Simulation summary

W3MoTeSe7 (Pm) by PBE+D3(BJ) -> energy of mixing from W3MoTe8 and W3MoSe8 in the Pm structure -3.878 meV/atom